Computed values

MgInVCl₆ (112̄0) in P312, #149, film thickness 12.6 Å by optB88-vdW (remark: doubtful) -> workfunction 5.65 eV
CrIrNi (010) in P2₁/m, #11, film thickness 6.2 Å by HSE06 hybrid DFT -> workfunction 5.11 eV
BaInGa2Ge in C2, (100) surface, 4.8 Å film by r2SCAN meta-GGA -> workfunction 3.76 eV
Co₃Ag₃Cu (112̄0) in R3m, #160, film thickness 4.0 Å by r2SCAN meta-GGA -> workfunction 4.25 eV
CoNiCu₃Al₅ (110) in P4mm, #99, film thickness 4.1 Å by r2SCAN+rVV10 -> workfunction 4.80 eV
ZrTi₄ (110) in I4/m, #87, film thickness 13.9 Å by DFT (PBEsol) -> workfunction 3.42 eV
C1b MnRhSb (110), film thickness 6.4 Å by r2SCAN meta-GGA -> workfunction 4.39 eV
HfVGa (100) in P4/nmm, #129, film thickness 3.7 Å by DFT (PBEsol) -> workfunction 4.00 eV